Calculated properties

Crystal, Space group, Method, Result
YBaS₂, #166, r2SCAN+rVV10, shortest Y–S distance 2.79 Å; shortest Ba–S distance 3.13 Å
cubic Cu₃B₇O₁₃Br, -, r2SCAN+U, shortest B–O distance 1.43 Å; shortest Cu–O distance 2.00 Å; shortest Cu–Br distance 2.99 Å
Fe₁₆Hf₆Si₇, #225, r2SCAN, shortest Fe–Si distance 2.36 Å; shortest Hf–Fe distance 2.84 Å
La3Sc2Ga3O12, Ia-3d, r2SCAN, shortest Ga–O distance 1.86 Å; shortest Sc–O distance 2.12 Å; shortest La–O distance 2.47 Å
C₆H₁₀O₅, #5, r2SCAN+rVV10, shortest H–O distance 0.99 Å; shortest C–H distance 1.09 Å; shortest C–O distance 1.21 Å
Ti3NiIr2Ga3, P-62m, r2SCAN, shortest Ni–Ga distance 2.43 Å; shortest Ir–Ga distance 2.62 Å; shortest Ti–Ir distance 2.67 Å
Al₃Zr₂Hf₂, #191, r2SCAN, shortest Hf–Hf distance 2.63 Å; shortest Al–Al distance 2.69 Å; shortest Zr–Zr distance 3.11 Å
Ba₆N₃HBr₂, #164, r2SCAN+rVV10, shortest Ba–N distance 2.77 Å; shortest Ba–H distance 3.01 Å; shortest Ba–Br distance 3.42 Å